Compound & Theory & Remark & log10 kf(200 °C) in s⁻¹ & log10 kf(300 °C) in s⁻¹ & log10 kf(400 °C) in s⁻¹ & log10(k_rev/s⁻¹) at 300 °C, per site at unit coverages & log10 of the reaction probability per incident gas molecule at 300 °C \\
\hline
dissociation of adsorbed RuOF4 into adsorbed RuF4 and O on Ru(0001) & harmonic transition-state theory on optB88-vdW//rev-vdW-DF2 & the same calculation in rev-vdW-DF2 missed its lab check on barriers; the saddle has no imaginary mode on a rigid slab & 12.3 & 12.4 & 12.4 & 4.7 & 0.0 \\